{"formula": "Al₅CuMoW", "sg": "P4/mmm", "case": "(110) plane strained biaxially by -3%", "xc": "PBE", "volume per atom [A^3/atom]": 14.1}